First-principles data

Crystal  Case  Theory  Remark  O 1s core-electron binding energy (CEBE) from the adsorbate-free substrate's vacuum level on a scale anchored to one measured line [eV]  O 1s CLS relative to the substrate component [eV]  O 1s BE shift from the substrate line (initial-state part only) [eV]  Final-state component of the O 1s CLS (referenced to the substrate line) [eV]
(101) surface of α-cristobalite SiO2 with a single-silanol density of 4.9 nm⁻²  surface O atom (bonded to Si, and to Hf of the adsorbate; 0.3 Å below the adsorbate-free surface's top heavy atom) beside the adsorbed product of the step O-HfI3* + H2O → O-HfI2(OH)* + HI (earlier: HfI4 binds at O-H and loses I as HI), at a coverage of 0.61/nm²  r²SCAN ΔSCF on r²SCAN+rVV10 geometries  its lab check passed, but had no case like this; the product may have lower forms  537.23  -0.74  0.03  -0.77